Simulation summary

rev-vdW-DF2 gives the bond scission of adsorbed CHNHC that gives CHNC* and H* on ruthenium (10-11) a N-H distance in the transition state (breaking bond) of 1.51 Å, a magnitude of the transition state's imaginary frequency (rigid slab) of 1161 cm-1, a net Bader charge on the adsorbate in the transition state of -0.90 e and a zero-point correction to the forward barrier of -0.20 eV. rev-vdW-DF2 predicts that the surface reaction Mo(NH3)F3(ads) → Mo(NH2)F3(ads) + H(ads) on the Mo/N-terminated (001) plane of β-Mo2N has a N-H distance in the transition state (breaking bond) of 1.28 Å, a magnitude of the transition state's imaginary frequency (rigid slab) of 960 cm-1, a net Bader charge on the adsorbate in the transition state of -1.07 e and a zero-point correction to the forward barrier of -0.15 eV. rev-vdW-DF2 gives the reaction Ti(CH3CH(CH3)O)(NH)* → Ti(CH3CH(CH3)O)N* + H* on N/Ti-terminated TiN(100) (remark: the barrier may be too low, as DFT didn't follow the whole path) a N-H distance in the transition state (breaking bond) of 1.47 Å, a magnitude of the transition state's imaginary frequency (rigid slab) of 1203 cm-1, a net Bader charge on the adsorbate in the transition state of -0.56 e and a zero-point correction to the forward barrier of -0.11 eV. rev-vdW-DF2 gives the reaction CHNH2* → CHNH* + H* on Mo(111) a N-H distance in the transition state (breaking bond) of 1.47 Å, a magnitude of the transition state's imaginary frequency (rigid slab) of 1321 cm-1, a net Bader charge on the adsorbate in the transition state of -0.96 e and a zero-point correction to the forward barrier of -0.25 eV. rev-vdW-DF2 gives the reaction Ta((CH3)3CN)(N(CH3)2)(NH2)* → Ta((CH3)3CN)(N(CH3)2)(NH)* + H* on N-terminated ε-TaN(10-11) a N-H distance in the transition state (breaking bond) of 1.44 Å, a magnitude of the transition state's imaginary frequency (rigid slab) of 1350 cm-1, a net Bader charge on the adsorbate in the transition state of -0.47 e and a zero-point correction to the forward barrier of -0.17 eV.